Cu1 Rb1 Te3(001) surface (C2/c, #15), 3.8 Å thick film; r2SCAN meta-GGA; electron affinity (EA) 4.00 eV